DFT results

Task: estimate the r2SCAN result for TaCo2Pd (space group P4/mmm).
Answer: permittivity at 633 nm (ε1) 20 and permittivity at 633 nm (ε2) 55

Task: estimate the r2SCAN result for MgNb2Co2 (space group P4/mbm).
Answer: permittivity at 633 nm (ε1) 8.2 and permittivity at 633 nm (ε2) 28

Q: What does r2SCAN give for Sr3Rh4Zn4 (space group I-43m)?
A: The permittivity at 633 nm (ε1) is -8.8 and the permittivity at 633 nm (ε2) is 17.

Task: estimate the r2SCAN+rVV10 result for BaCuSnAs2 (space group C2/m).
Answer: permittivity at 633 nm (ε1) 12 and permittivity at 633 nm (ε2) 13

Task: estimate the r2SCAN result for Y2Pd3Au3 (space group R32).
Answer: permittivity at 633 nm (ε1) 4.5 and permittivity at 633 nm (ε2) 20

Q: What does r2SCAN give for Cu3MnSe4 (space group P-43m)?
A: The permittivity at 633 nm (ε1) is 5.4 and the permittivity at 633 nm (ε2) is 2.8.

Q: What does r2SCAN give for Au4Zn2In (space group R-3m)?
A: The permittivity at 633 nm (ε1) is -25 and the permittivity at 633 nm (ε2) is 12.

Q: What does r2SCAN give for Y3Ni2Ge7 (space group Cmmm)?
A: The permittivity at 633 nm (ε1) is -7.8 and the permittivity at 633 nm (ε2) is 24.

Q: What does r2SCAN+rVV10 give for Ra4Pd (space group P2/m)?
A: The permittivity at 633 nm (ε1) is -5.4 and the permittivity at 633 nm (ε2) is 12.

Q: What does r2SCAN+rVV10 give for Ba2Au2BiAs (space group P-6m2)?
A: The permittivity at 633 nm (ε1) is 11 and the permittivity at 633 nm (ε2) is 18.

Q: What does r2SCAN give for Sc3IrPd2 (space group P4/mmm)?
A: The permittivity at 633 nm (ε1) is -3.8 and the permittivity at 633 nm (ε2) is 9.1.

Q: What does r2SCAN give for Pd8Au (space group I4/mmm)?
A: The permittivity at 633 nm (ε1) is -15 and the permittivity at 633 nm (ε2) is 19.

Task: estimate the r2SCAN result for ZrAl2Si (space group I4/mmm).
Answer: permittivity at 633 nm (ε1) 14 and permittivity at 633 nm (ε2) 25

Task: estimate the r2SCAN+rVV10 result for BiHfTe (space group R-3m).
Answer: permittivity at 633 nm (ε1) -1.9 and permittivity at 633 nm (ε2) 15

Q: What does r2SCAN+rVV10 give for Y4Sb3Te (space group Pm-3m)?
A: The permittivity at 633 nm (ε1) is 8.6 and the permittivity at 633 nm (ε2) is 7.7.

Q: What does r2SCAN give for TiPdAuZn (space group F-43m)?
A: The permittivity at 633 nm (ε1) is 1.7 and the permittivity at 633 nm (ε2) is 13.

Q: What does r2SCAN give for MgGa9Al2 (space group P6/mmm)?
A: The permittivity at 633 nm (ε1) is -56 and the permittivity at 633 nm (ε2) is 16.

Q: What does r2SCAN give for La2Cu4Zn5 (space group Fmmm)?
A: The permittivity at 633 nm (ε1) is -5.6 and the permittivity at 633 nm (ε2) is 19.

Q: What does r2SCAN give for Ca2Pd4Al3 (space group Cmce)?
A: The permittivity at 633 nm (ε1) is -8.9 and the permittivity at 633 nm (ε2) is 12.

Task: estimate the r2SCAN result for ZnGaAl2 (space group P6_3/mmc).
Answer: permittivity at 633 nm (ε1) -56 and permittivity at 633 nm (ε2) 26

Task: estimate the r2SCAN result for Y5RuZn4 (space group P4/mmm).
Answer: permittivity at 633 nm (ε1) 1.1 and permittivity at 633 nm (ε2) 18

Q: What does r2SCAN give for YPd3 (space group I4/mmm)?
A: The permittivity at 633 nm (ε1) is 12 and the permittivity at 633 nm (ε2) is 20.

Task: estimate the r2SCAN result for LaAu3Al2 (space group Cmcm).
Answer: permittivity at 633 nm (ε1) 0.54 and permittivity at 633 nm (ε2) 19

Task: estimate the r2SCAN result for SrPt4Sn (space group F-43m).
Answer: permittivity at 633 nm (ε1) 4.0 and permittivity at 633 nm (ε2) 28